First-principles data

scalar-relativistic MP2 run on single gas-phase pair of neutral Ar atoms, lowest electronic state found, head-on collision, vs. center-of-mass energy (remark: the same calculation in r2SCAN missed its lab check on noble gases' repulsion below 80 eV; less sure, as one determinant describes the pair poorly) finished: closest-approach distance at 100 eV = 0.987 Å, closest-approach distance at 3000 eV = 0.2936 Å
scalar-relativistic r2SCAN run on an isolated pair of neutral Ca and Sb atoms, lowest electronic state found, head-on collision, by centre-of-mass energy (remark: not checked against measurements) finished: closest-approach distance at 1000 eV = 0.605 Å, closest-approach distance at 3000 eV = 0.4126 Å
scalar-relativistic MP2 run on isolated neutral Al–Co diatomic system, lowest electronic state found, head-on collision, vs. center-of-mass energy (remark: not checked against measurements; less sure, as one determinant describes the pair poorly; far from CCSD(T), as second order isn't enough) finished: closest-approach distance at 30 eV = 1.109 Å
scalar-relativistic MP2 run on isolated neutral In–Ta diatomic system, lowest electronic state found, head-on collision, vs. center-of-mass energy (remark: not checked against measurements; lacks spin-orbit coupling, which matters here) finished: closest-approach distance at 1 eV = 2.107 Å, closest-approach distance at 3 eV = 1.985 Å, closest-approach distance at 10 eV = 1.772 Å, closest-approach distance at 30 eV = 1.523 Å, closest-approach distance at 100 eV = 1.228 Å
scalar-relativistic r2SCAN run on isolated neutral S–Cr diatomic system, lowest electronic state found, head-on collision, vs. center-of-mass energy (remark: not checked against measurements) finished: closest-approach distance at 1 eV = 1.591 Å, closest-approach distance at 3 eV = 1.525 Å, closest-approach distance at 10 eV = 1.376 Å, closest-approach distance at 30 eV = 1.167 Å, closest-approach distance at 100 eV = 0.907 Å, closest-approach distance at 300 eV = 0.693 Å
scalar-relativistic r2SCAN run on isolated neutral As–Ru diatomic system, lowest electronic state found, head-on collision, vs. center-of-mass energy (remark: not checked against measurements) finished: closest-approach distance at 1000 eV = 0.626 Å, closest-approach distance at 3000 eV = 0.4529 Å
scalar-relativistic CCSD(T) run on an isolated pair of neutral C and Sc atoms, lowest electronic state found, head-on collision, by centre-of-mass energy (remark: not checked against measurements) finished: closest-approach distance at 1000 eV = 0.3239 Å, closest-approach distance at 3000 eV = 0.1956 Å
scalar-relativistic r2SCAN run on isolated neutral Li–Mo diatomic system, lowest electronic state found, head-on collision, vs. center-of-mass energy (remark: not checked against measurements) finished: closest-approach distance at 1000 eV = 0.3165 Å, closest-approach distance at 3000 eV = 0.1823 Å
scalar-relativistic Hartree-Fock run on isolated neutral Se–Zr diatomic system, lowest electronic state found, head-on collision, vs. center-of-mass energy (remark: not checked against measurements) finished: closest-approach distance at 1000 eV = 0.623 Å, closest-approach distance at 3000 eV = 0.4448 Å
scalar-relativistic ωB97M-V run on isolated neutral Nb–Cd diatomic system, lowest electronic state found, head-on collision, vs. center-of-mass energy (remark: not checked against measurements) finished: closest-approach distance at 1 eV = 2.285 Å, closest-approach distance at 3 eV = 2.071 Å, closest-approach distance at 10 eV = 1.780 Å, closest-approach distance at 30 eV = 1.490 Å, closest-approach distance at 100 eV = 1.181 Å, closest-approach distance at 300 eV = 0.929 Å
scalar-relativistic PBE0 run on an isolated pair of neutral Tc and Ta atoms, lowest electronic state found, head-on collision, by centre-of-mass energy (remark: not checked against measurements; lacks spin-orbit coupling, which matters here) finished: closest-approach distance at 1 eV = 1.621 Å, closest-approach distance at 3 eV = 1.579 Å, closest-approach distance at 10 eV = 1.486 Å, closest-approach distance at 30 eV = 1.344 Å, closest-approach distance at 100 eV = 1.139 Å
scalar-relativistic r2SCAN run on isolated neutral Al–Re diatomic system, lowest electronic state found, head-on collision, vs. center-of-mass energy (remark: not checked against measurements; lacks spin-orbit coupling, which matters here) finished: closest-approach distance at 1 eV = 1.825 Å, closest-approach distance at 3 eV = 1.725 Å, closest-approach distance at 10 eV = 1.537 Å, closest-approach distance at 30 eV = 1.303 Å, closest-approach distance at 100 eV = 1.028 Å